crystal; space group; system; theory; remark; density of states within about 0.2 eV of the Fermi level [states/eV per atom]
tetragonal AlTh2(101); I4/mcm; 9.0 Å film; r²SCAN; -; 1.102
VNiF; R3m; (11-20) surface, 3.9 Å film; GGA-PBE; -; 1.289
trigonal In3Ni2; P-3m1; -; WC; -; 0.339
Au; Fm-3m; (111) surface, 4.7 Å film; r²SCAN+D3(BJ); doubtful; 0.280
AgCuAl2; P4mm; -; LDA; -; 0.371
V; Im-3m; (110) surface, 4.2 Å film; GGA-PBE; -; 1.747
rhombohedral ordered Zr0.5Ti0.5N(11-20); R-3m; 9.4 Å film; GGA-PBEsol; doubtful; 0.359
In; -; (001) slab, about 13 Å thick, with Pd for the outermost In; GGA-PBEsol; doubtful; 0.460
hexagonal NbSc(11-20); P-6m2; 4.6 Å film; PBEsol+SOC; -; 1.634
monoclinic CMoW(001); P2_1/c; 6.1 Å film; GGA-PBE; -; 0.729
rhombohedral AlCd(10-10); R-3m; 6.0 Å film; GGA-PBEsol; doubtful; 0.498
rocksalt NTi(110); Fm-3m; 9.0 Å film; WC; -; 0.385